Computed values

| Crystal | Symmetry | Theory | Volume [Å^3/atom] |
|---|---|---|---|
| BeV4O9 | P4/n | r²SCANh | 11.1 |
| HfSi2N4 | P21/c | r²SCAN+rVV10 | 11.0 |
| CdZn4Te5 | I-4m2, No. 119 | r2SCAN | 29.8 |
| MnFeSn | Cmcm, No. 63 | r2SCAN | 16.0 |